Computed values

- orthorhombic SnICl (Pnma), window: 150 450: r2SCAN+rVV10 highest Γ-point phonon frequency without LO–TO splitting 193 cm-1
- SbSBr (Pnma): r2SCAN+D4 highest Γ-point phonon frequency without LO–TO splitting 328 cm-1, frequency of the most intense Raman mode in the 150–450 cm⁻¹ range 323 cm-1, Raman scattering efficiency of the strongest peak in the 150–450 cm⁻¹ range 2982.5 10⁻⁹ per cm and steradian, total Raman scattering efficiency in the 150–450 cm⁻¹ range (excluding LO modes) 5697.8 10⁻⁹ per cm and steradian, area of the strongest Raman peak at 150–450 cm⁻¹ normalized to the total area above 50 cm⁻¹ (LO phonons omitted) 23 %
- AgBrCl (I4/mmm): r2SCAN+rVV10 highest Γ-point phonon frequency without LO–TO splitting 283 cm-1, frequency of the most intense Raman mode in the 150–450 cm⁻¹ range 283 cm-1, Raman scattering efficiency of the strongest peak in the 150–450 cm⁻¹ range 7122.9 10⁻⁹ per cm and steradian, total Raman scattering efficiency in the 150–450 cm⁻¹ range (excluding LO modes) 9740.7 10⁻⁹ per cm and steradian, area of the strongest Raman peak at 150–450 cm⁻¹ normalized to the total area above 50 cm⁻¹ (LO phonons omitted) 71 %
- rhombohedral Sb2I3Cl3 (R3): r2SCAN+rVV10 highest Γ-point phonon frequency without LO–TO splitting 279 cm-1, frequency of the most intense Raman mode in the 150–450 cm⁻¹ range 171 cm-1, Raman scattering efficiency of the strongest peak in the 150–450 cm⁻¹ range 1833.1 10⁻⁹ per cm and steradian, total Raman scattering efficiency in the 150–450 cm⁻¹ range (excluding LO modes) 3673.8 10⁻⁹ per cm and steradian, Raman area ratio A_peak/A_total (strongest peak within 150–450 cm⁻¹ over full spectrum) 25 %